Calculated properties

Crystal; Symmetry; Method; Bulk modulus [GPa]
Au2 Ca1 Ga4 Y1; Amm2, No. 38; PET-MAD-S 1.6 (machine-learned potential); 84
Al5 Sr4 Zn1; Amm2, No. 38; r²SCAN; 25
Ni6 Si1 V1; P4/mmm, No. 123; MACE-MPA-0 (machine-learned potential); 216
As1 B3 In1 P3; Cm, No. 8; PET-OMat-S (machine-learned potential); 103
Ag1 Ni5 P1; P4/mmm, No. 123; PET-OMat-S (machine-learned potential); 170
Al1 Mo4 Nb8 Ti3; Pm-3m, No. 221; MACE-MPA-0 (machine-learned potential); 159
Co1 Nb1 Si1; R-3m, No. 166; SevenNet-l3i5 (machine-learned potential); 151
Ga4 Rh2 Sc1; R-3m, No. 166; r²SCAN; 136
S1 Te1 Y2; R-3m, No. 166; r²SCAN; 78
Ba1 Br1 Ca1 P1; R-3m, No. 166; r²SCAN; 24
Al2 As3 In4 Sb3; P-4m2, No. 115; PET-MAD-S 1.6 (machine-learned potential); 52
TaMnNi6; P4/mmm; rVV10; 195
zinc hexafluorozirconate; P-31c, No. 163; PBEsol; 24
Co3 Ru3 Ti1 W1; P-4m2, No. 115; MACE-MPA-0 (machine-learned potential); 251
Ba1 Li1 Te3 Y1; Cmcm, No. 63; PBEsol; 37
Co2 Pd1 Pt1; P3m1, No. 156; PET-OMat-S (machine-learned potential); 196